Calculated properties

We ran GGA-PBEsol on the band of the rock of CH3 bonded to Si (the higher in wavenumber of 2 such; 2 modes per cell) at the reacting site after the step O-H* + O-SiMe2(NMe2)* → (O)2SiMe2* + HNMe2 (earlier: SiMe2(NMe2)2 binds at O-H and loses NMe2 as HNMe2) on amorphous InGaZnO4 slab bearing 6.9 OH per square nanometer of surface (1.2 nm² cell) (remark: not checked against measurements; one small patch, and a learned potential made the glass; the product may have lower forms) and found that its per-cell infrared absorption intensity for light polarized normal to the surface is 3.5 km/mol.
We ran GGA-PBEsol on the band of the C-H stretch of CH2 bonded to C and N (the 4th highest in wavenumber of 4 such; one mode per cell) at the reacting site after the step Si-H* + Hf(NEt2)4 → Si-Hf(NEt2)3* + HNEt2 on hydrogen-terminated silicon (100)-(2×1) with one hydrogen atom at each end of every dimer (1.2 nm² cell) (remark: not checked against measurements; the product may have lower forms; rough, from few k-points) and found that its total in-plane IR intensity per cell (both components added) is 84 km/mol.
When the band of the Si-O stretch of OH bonded to Si (mixed with the motion of the slab's own bonds; bend of OH bonded to Si; 5 modes per cell) at the reacting site before the step O-H* + HfCl4 → O-HfCl3* + HCl on amorphous SiO2 slab bearing 4.1 OH per square nanometer of surface (1.5 nm² cell) is calculated with r2SCAN+rVV10 (remark: not checked against measurements; one small patch, and a learned potential made the glass), the per-cell infrared absorption intensity for light polarized normal to the surface is 270 km/mol.
When the band of the umbrella of CH3 bonded to two Mo and Pt (mixed with the umbrella of CH3 bonded to Pt; 2 modes per cell) at the reacting site after the step Pt(MeCp)Me3 → Pt(MeCp)Me2* + Me* on clean Mo(110) (1.1 nm² cell) is calculated with rev-vdW-DF2 (remark: not checked against measurements; other bonds also changed, which the equation doesn't show; the product may have lower forms), the per-cell infrared absorption intensity for light polarized normal to the surface is 3.2 km/mol.
We ran r2SCAN+rVV10 on the band of the symmetric C-O stretch of O bonded to C and Hf (mixed with the C-C stretch of C bonded to C and two O; one mode per cell) at the reacting site after the step OH* + CF3COOH → O2CCF3* + H2O on hydroxylated m-HfO2(-111) surface (OH coverage: 2.3 nm⁻² terminal, 2.3 nm⁻² bridging) (1.3 nm² cell) (remark: not checked against measurements; the product may have lower forms) and found that its per-cell infrared absorption intensity for light polarized normal to the surface is 37 km/mol.
We ran rev-vdW-DF2 on the band of the bend of NH bonded to two Si (mixed with the antisymmetric Si-N stretch of NH bonded to two Si; the 2nd highest in wavenumber of 3 such; one mode per cell) at the reacting site after the step N-H* + HfI4 → N-HfI3* + HI on β-Si3N4(0001) with 6.0 NH2/nm² and 6.0 NH/nm² (1.5 nm² cell) (remark: not checked against measurements; the product may have lower forms) and found that its per-cell infrared absorption intensity for light polarized normal to the surface is 19 km/mol.
We ran GGA-PBEsol on the band of the O-H stretch of OH bonded to two Al (one mode per cell) at the reacting site before the step O-SiMe3* + Al2Me6 → O-Al2Me5* + SiMe4 (earlier: SiMe3(NMe2) binds at O-H and loses NMe2 as HNMe2) on hydroxylated α-Al2O3(0001), with 15.3 bridging OH per nm² (1.4 nm² cell) (remark: not checked against measurements; rough, from few k-points) and found that its total in-plane IR intensity per cell (both components added) is 4.6 km/mol.